Calculated properties

According to RPBE ΔSCF on r2SCAN+rVV10 geometries, a Cl atom (bonded to Mo) of intact adsorbed MoOCl4 on clean, distorted cubic TaN(100) surface (surface coverage 0.65 nm⁻²) (remark: not checked against measurements; the thin slab distorts; the surface is metastable, as it has a lower form; partly dissociated, with a bond stretched by over 18%; the slab is probably too thin, so it may be 0.4 eV off; at best metastable, as a reacted form is lower) has a ΔBE(Cl 2p3/2) vs. Cl bonded to Mo in MoOCl4(g) (adsorbate-free surface work function Φ added) of -5.28 eV.
At the RPBE ΔSCF on r2SCAN+rVV10 geometries level, a Cl atom (bonded to Ge, and to Ir of the surface; one of 3 alike) of intact adsorbed GeCl4 on pristine Ir(111) (surface coverage 0.98 nm⁻²) (remark: not checked against measurements; partly dissociated, with a bond stretched by over 18%; at best metastable, as a reacted form is lower) shows a ΔBE(Cl 2p3/2) vs. Cl bonded to Ge in GeCl4(g) (adsorbate-free surface work function Φ added) of -3.15 eV.
At the HSE06 ΔSCF on r2SCAN+rVV10 geometries level, a Cl atom (in Cl4Ta; bonded to Ta) of the adsorbed product of the step O-H* + TaCl5 → O-TaCl4* + HCl on (101) face of alpha-cristobalite SiO2 carrying 4.9 hydroxyls per square nanometre as single silanols (surface coverage 0.61 nm⁻²) (remark: not checked against measurements; the product may have lower forms) shows a Cl 2p3/2 core-level shift vs. the mean of the 5 Cl atoms bonded to Ta in gas-phase TaCl5 of -0.56 eV.
At the HSE06 ΔSCF on r2SCAN+rVV10 geometries level, a Cl atom (bonded to Hf) of intact adsorbed HfCl4 on hydroxylated wurtzite ZnO(0001) (5.6 bridging OH/nm²) (surface coverage 0.92 nm⁻²) (remark: not checked against measurements; the slab has an unscreened polarization field; a bond of the surface opens) shows a Cl 2p3/2 binding energy shift relative to Cl bonded to Hf in gas-phase HfCl4 of -3.59 eV.
At the HSE06 ΔSCF on r2SCAN+rVV10 geometries level, a Cl atom (bonded to Si, and to Al of the surface) of intact adsorbed SiMe3Cl on AlN(0001) with 3/4 ML of F (1 ML = one per top-layer Al atom) (surface coverage 1.00 nm⁻²) (remark: not checked against measurements; the slab has an unscreened polarization field; at best metastable, as a reacted form is lower; a bond of the surface opens) shows a Cl 2p3/2 binding energy shift relative to Cl bonded to Si in gas-phase trimethylchlorosilane of 1.36 eV.
According to PBEsol ΔSCF on r2SCAN+rVV10 geometries, a Cl atom (bonded to Hf; one of 4 alike) of intact adsorbed HfCl4 on β-Si3N4(0001) slab with 6.0 F and 6.0 NH per nm² on its surface (surface coverage 0.67 nm⁻²) (remark: not checked against measurements) has a Cl 2p3/2 binding energy shift relative to Cl bonded to Hf in gas-phase HfCl4 of -1.45 eV.
According to r2SCAN ΔSCF on r2SCAN+rVV10 geometries, a Cl atom (bonded to Hf, and to Pd of the surface; one of 3 alike) of intact adsorbed HfCl4 on pristine Pd(111) (surface coverage 0.95 nm⁻²) (remark: not checked against measurements) has a ΔBE(Cl 2p3/2) vs. Cl bonded to Hf in HfCl4(g) (adsorbate-free surface work function Φ added) of -2.60 eV, a Cl 2p3/2 BE shift, initial-state part (adsorbate-free surface WF added, reference: Cl bonded to Hf in gas-phase HfCl4) of 0.26 eV and a Cl 2p3/2 BE shift due to final-state effects, referenced to Cl bound to Hf in HfCl4 vapor (WF of the adsorbate-free surface added to the BE) of -2.86 eV.
At the r2SCAN ΔSCF on r2SCAN+rVV10 geometries level, a Cl atom (in Cl3Ti; bonded to Ti, and to Mg of the surface) of the adsorbed product of the step TiCl4 → TiCl3* + Cl* on clean (100)-oriented MgO surface (surface coverage 0.71 nm⁻²) (remark: not checked against measurements; the product may have lower forms) shows a Cl 2p3/2 binding energy shift relative to Cl bonded to Ti in gas-phase TiCl4 of -3.50 eV, an initial-state component of the Cl 2p3/2 binding energy shift with respect to Cl bound to Ti in gaseous TiCl4 of -2.67 eV and a screening contribution to the Cl 2p3/2 binding energy shift with respect to Cl bound to Ti in gaseous TiCl4 of -0.83 eV.
At the HSE06 ΔSCF on r2SCAN+rVV10 geometries level, a Cl atom (bonded to Ta; Cl-Ta 2.26 Å) of intact adsorbed TaCl5 on Si0.5Ge0.5(100)-(2×1) with the dangling bond of every dimer atom saturated by one H (surface coverage 0.82 nm⁻²) (remark: not checked against measurements; one random arrangement of the alloy) shows a Cl 2p3/2 core-level shift vs. the mean of the 5 Cl atoms bonded to Ta in gas-phase TaCl5 of -1.57 eV.
At the RPBE ΔSCF on r2SCAN+rVV10 geometries level, a Cl atom (bonded to Si, and to Rh of the surface; one of 2 alike) of intact adsorbed SiMe2Cl2 on pristine Rh(111) (surface coverage 1.01 nm⁻²) (remark: not checked against measurements; at best metastable, as a reacted form is lower) shows a core-level Cl 2p3/2 binding-energy shift (relative to Cl bonded to Si in gaseous SiMe2Cl2, after adding the adsorbate-free surface's work function) of -0.68 eV.
At the HSE06 ΔSCF on r2SCAN+rVV10 geometries level, a Cl atom (in CH3AlCl; bonded to Al, and to Hf of the surface; accepting an H bond from O) of the adsorbed product of the step O-H* + AlMe2Cl → O-AlMeCl* + CH4 on hydroxylated m-HfO2(001) slab with 7.6 bridge-bonded OH per nm² of surface (surface coverage 0.95 nm⁻²) (remark: not checked against measurements; the product may have lower forms) shows a Cl 2p3/2 core-level shift vs. gas-phase dimethylaluminum chloride (Cl bonded to Al) of -1.69 eV.
At the r2SCAN ΔSCF on r2SCAN+rVV10 geometries level, a Cl atom (bonded to 3 Ta of the surface) of reacted AlMe2Cl (split into C2H5Al (on Ta), H (on Ta) and Cl (on Ta)) on pristine Ta(110) (surface coverage 0.81 nm⁻²) (remark: not checked against measurements; other products may be lower) shows a core-level Cl 2p3/2 binding-energy shift (relative to Cl bonded to Al in gaseous AlMe2Cl, after adding the adsorbate-free surface's work function) of -0.72 eV, an initial-state part of the Cl 2p3/2 shift (relative to Cl bonded to Al in gaseous AlMe2Cl, after adding the adsorbate-free surface's work function) of 2.53 eV and a final-state (screening) part of the Cl 2p3/2 shift (relative to Cl bonded to Al in gaseous AlMe2Cl, after adding the adsorbate-free surface's work function) of -3.25 eV.
According to r2SCAN ΔSCF on r2SCAN+rVV10 geometries, a Cl atom (bonded to Si and Co of the surface; one of 2 alike) of reacted SnCl4 (split into Cl2Sn (on Co and Si) and 2 × Cl (on Co and Si)) on adsorbate-free (111) surface of CoSi2 with Si/Co/Si as its top three atomic layers (surface coverage 0.91 nm⁻²) (remark: not checked against measurements; other products may be lower) has a ΔBE(Cl 2p3/2) vs. Cl bonded to Sn in SnCl4(g) (adsorbate-free surface work function Φ added) of -2.13 eV, a Cl 2p3/2 BE shift, initial-state part (adsorbate-free surface WF added, reference: Cl bonded to Sn in gas-phase SnCl4) of 0.65 eV and a Cl 2p3/2 BE shift due to final-state effects, referenced to Cl bound to Sn in SnCl4 vapor (WF of the adsorbate-free surface added to the BE) of -2.78 eV.
According to r2SCAN ΔSCF on r2SCAN+rVV10 geometries, a Cl atom (in Cl3Mo; bonded to Mo, and to Cu of the surface; one of 2 alike) of the adsorbed product of the step MoCl4* → MoCl3* + Cl* (earlier: MoCl5 dissociates at its bond to Cl) on pristine Cu(111) (surface coverage 1.14 nm⁻²) (remark: not checked against measurements; the product may have lower forms) has a ΔBE(Cl 2p3/2) vs. Cl bonded to H in HCl(g) (adsorbate-free surface work function Φ added) of -4.10 eV, a Cl 2p3/2 BE shift, initial-state part (adsorbate-free surface WF added, reference: Cl bonded to H in gas-phase HCl) of 0.13 eV and a Cl 2p3/2 BE shift due to final-state effects, referenced to Cl bound to H in HCl vapor (WF of the adsorbate-free surface added to the BE) of -4.23 eV.
According to HSE06 ΔSCF on r2SCAN+rVV10 geometries, a Cl atom (bonded to Hf; Cl-Hf 2.35 Å) of intact adsorbed HfCl4 on clean diamond C(100)(2×1), symmetric-dimer reconstruction (surface coverage 0.99 nm⁻²) (remark: not checked against measurements; a lower magnetic state wasn't used) has a Cl 2p3/2 binding energy shift relative to Cl bonded to Hf in gas-phase HfCl4 of -1.96 eV.
At the HSE06 ΔSCF on r2SCAN+rVV10 geometries level, a Cl atom (bonded to In of the surface) of reacted SiHCl3 (split into Cl2HSi (on P) and Cl (on In)) on bare InP(110) (coverage 0.68 per nm²) (remark: not checked against measurements; other products may be lower) shows a Cl 2p3/2 binding energy shift relative to Cl bonded to Si in gas-phase SiHCl3 of -4.04 eV.
According to r2SCAN ΔSCF on r2SCAN+rVV10 geometries, a Cl atom (bonded to Sn; Cl-Sn 2.34 Å) of intact adsorbed SnCl4 on Si(100)-(2×1), with one OH and one H on each dimer, and every OH on the same side of the row (coverage 0.85 per nm²) (remark: not checked against measurements; the surface is metastable, as it has a lower form; at best metastable, as a reacted form is lower; less sure, as electrons probably drifted into a level that the hole pulls down) has a Cl 2p3/2 binding energy shift relative to Cl bonded to Sn in gas-phase SnCl4 of -2.90 eV and a screening contribution to the Cl 2p3/2 binding energy shift with respect to Cl bound to Sn in gaseous SnCl4 of -1.41 eV.